DFT results

Formula & Space group & Method & Remark & net spin moment [μB/atom] \\
\hline
NbBC & Cmcm & r²SCAN & - & 0.0 \\
In$_{8}$ZnMg$_{3}$S$_{16}$ & Pm & r²SCAN+rVV10 & - & 0.0 \\
Zn$_{3}$Be$_{9}$As$_{4}$Te$_{6}$ & C222 & HSE & - & 0.0 \\
VTi$_{3}$LaN$_{5}$ & Pmmn & r²SCAN & - & 0.0 \\
YBe2F7 & Pa-3 & GGA-PBEsol & - & 0.0 \\
Be3Se2S & Imm2 & r²SCAN+rVV10 & - & 0.0 \\
ordered Rb₀.₅Li₀.₅Sn & I4₁/acd & r²SCAN+rVV10 & - & 0.0 \\
Sn$_{3}$Co$_{2}$Te$_{3}$ & R-3 & r²SCAN+rVV10 & - & 0.0 \\
Sr12BiTa7O32 & P1 & HSE & - & 0.0 \\
Cu$_{26}$Na$_{3}$ & Cmcm & r²SCAN+rVV10 & - & 0.0 \\
SbSiAsO$_{6}$ & P312 & r²SCAN+D4 & - & 0.0 \\
AlPd$_{5}$Na$_{2}$I$_{2}$Cl$_{2}$ & I4/mmm & r²SCAN+rVV10 & the magnetic order is undecided & 0.1 \\
InBO$_{3}$ & C2/c & r²SCAN & - & 0.0 \\
Pd$_{11}$Se$_{10}$ & P4/mmm & GGA-PBEsol & - & 0.0 \\
SiSe & Cmc21 & vdW-DF-cx & - & 0.0 \\
Hf$_{15}$CaC$_{8}$N$_{8}$ & Pm & LDA & - & 0.0 \\
ScHfNb2C4 & P2/m & r²SCAN & - & 0.0 \\
Mg$_{4}$KAs$_{3}$ & P4/mmm & r²SCAN & - & 0.0 \\
Sn$_{3}$Al$_{2}$Ag$_{2}$GeS$_{8}$ & P2$_{1}$ & r²SCAN+rVV10 & - & 0.0 \\
V$_{11}$AuAg$_{12}$F$_{72}$ & P2/m & r²SCAN & - & 0.0 \\
Bi$_{2}$Ta$_{4}$Hf$_{2}$Na & I4/mmm & r²SCAN & - & 0.0 \\
MoB$_{4}$ & P-3m1 & r²SCAN+rVV10 & - & 0.0 \\
Y3Rh8Ga3 & Pm-3m & r²SCAN & - & 0.0 \\
GdLaCl$_{6}$ & R3 & r²SCAN & the magnetic order is undecided & 0.9 \\